Simulation summary

Within r²SCAN ΔSCF on HSE06 geometries, an O atom (bonded to 2 Si at 1.61 to 1.64 Å with an angle of 152°; 2.1 Å from the defect's centre; 0.9 Å into the amorphous SiO2 from the interface) at an O vacancy (charge 0; 0.3 Å into the Si from the interface) in a stack of SiO2 on (001) silicon (remark: atoms' shifts narrowly missed their lab check; one small model of the interface) is found to have a ΔBE(O 1s) vs. the interior mean of defect-free amorphous SiO2 of -1.00 eV.

A surface Cu atom (bonded to H and 9 Cu; level with the adsorbate-free surface's top heavy atom; one of 3 alike) beside reacted SiH3Cl (split into ClH2Si (on Cu) and H (on Cu)) on bare Cu(111) (coverage 1.14 per nm²) was studied in r²SCAN+rVV10 (remark: other products may be lower), where its copper–hydrogen bond length equals 1.73 Å, its minimum bond distance r_min(Cu–Cu) equals 2.49 Å and its d_max(Cu–Cu) equals 2.56 Å.

Within scalar-relativistic ωB97M-V, an isolated neutral Si–Tc atom pair (lowest state found, E(AB) − E(A) − E(B)) (remark: not checked against measurements) is found to have an interaction energy at a separation of 1.8 Å of -1.579 eV and an interaction energy at a separation of 2 Å of -2.959 eV.

Within ωB97M-V/C-PCM//B3LYP-D4 with no outer waters, complex formation in water (C5H7O2⁻ + [Fe(H2O)6]³⁺ ⇌ [Fe(C5H7O2)(H2O)4]²⁺ + 2 H2O) (ligand, in any protonation state: acetylacetonate) (remark: the same calculation in ωB97M-V/SMD missed its lab check) is found to have a log stability constant (log₁₀ K) at 25 °C of 35.9.

SiH3(NEt2) adsorbed on Si0.5Ge0.5(100)-(2×1), with one H on each dimer atom (molecular adsorbate, areal density 0.82 nm⁻²) was studied in r²SCAN+rVV10 (remark: not checked against measurements; one random arrangement of the alloy), where its adsorption energy, negative when adsorption is favourable equals -0.46 eV.

A Zn atom (bonded to 4 O at 1.92 to 2.01 Å) in amorphous Ga-Zn oxide (Ga:Zn = 1:5) (defect-free, quenched sample 1) was studied in HSE06 on r²SCAN geometries (remark: such values missed their lab check; a learned potential made the glass; the sign means little, as η is near 1), where its ⁶⁷Zn quadrupolar coupling constant C_Q equals 15.8 MHz.

Within GGA-PBEsol, tetragonal In4PbBi3 (space group I4/mcm) (r2SCAN-optimized geometry) (remark: without dispersion, so weakly bound layers or chains may lie too far apart) is found to have an areal ballistic conductance for transport normal to the (001) plane of 0.199 ×10¹⁵ S/m², an areal ballistic conductance for transport normal to the (100) plane of 0.388 ×10¹⁵ S/m², an areal ballistic conductance for transport normal to the (110) plane of 0.368 ×10¹⁵ S/m², an areal ballistic conductance for transport normal to the (101) plane of 0.348 ×10¹⁵ S/m² and an areal ballistic conductance for transport normal to the (111) plane of 0.350 ×10¹⁵ S/m².

the reaction TiHBr3* → TiBr3* + H* on Al-terminated γ-TiAl(110) was studied in rev-vdW-DF2, where its titanium-hydrogen distance in the activated complex (bond being broken) equals 2.99 Å, its modulus of the imaginary harmonic frequency of the transition structure on a rigid slab equals 23 cm^-1, its transition-state net Bader charge of the adsorbate equals -1.69 e and its zero-point vibrational energy correction to the forward reaction barrier equals -0.03 eV.

(cyclopentadienyl)tris(dimethylamido)hafnium adsorbed on a full inhibitor layer of butanoic acid (bound by nPrCOOH + NH2* → C4H7O2* + NH3; 4.3 per nm²) on a-Si3N4 surface bearing 4.3 NH2 groups and 4.3 NH groups per nm² (surface cell area 1.16 nm², p = 10 Pa) was studied in transition-state theory on optB88-vdW//r²SCAN+rVV10 (remark: not checked against measurements; one patch of a glass that a learned potential made; the slab has a lower form; with estimated vibrations), where its log₁₀ of the equilibrium fractional surface coverage of the undissociated molecule at 250 °C, reactions excluded equals -4.9.

An O atom (bonded to 1 In, 1 Ga and 2 Zn; 3.18 Å from the defect) at an O vacancy holding one H (charge -1; as H on metal; the missing O was bonded to 2 In and 1 Zn; nearest metals Zn at 1.8 Å, In at 2.1 Å, In at 2.3 Å, In at 3.3 Å and In at 3.4 Å) in amorphous mixed oxide of indium, gallium and zinc in the atomic proportions 2:1:3 was studied in r²SCAN (remark: such values missed their lab check; a learned potential made the glass; metals trap two of the electrons, and in HSE06 such forms are almost never as stable as charge +1; includes a lasting rearrangement of the glass), where its ¹⁷O C_Q equals -1.58 MHz and its EFG asymmetry parameter η equals 0.28.

Within r²SCAN+rVV10, one H2 molecule in glassy InGaZnO4 (remark: not checked against measurements; a learned potential made the glass; for the intact gas, which may also react with the glass; in some cells the energy may include a settling of the glass, or a lower path may be missing, or the gas reacts beyond the saddle) is found to have a median percolation barrier for diffusion through 5 glass cells, each measured from its deepest site of 1.58 eV and a ZPE-corrected diffusion barrier (highest point on the lowest-barrier path through the glass, relative to the most stable site, median of 5 cells) of 1.63 eV.

the reaction CH3C(C)CC(CH2)CH2* → CH3C(C)CC(CH)CH2* + H* on Ru(10-15) was studied in r²SCAN+rVV10//rev-vdW-DF2 (remark: the same calculation in rev-vdW-DF2 missed its lab check), where its activation energy (E_a) relative to the adsorbed reactant state equals 0.62 eV.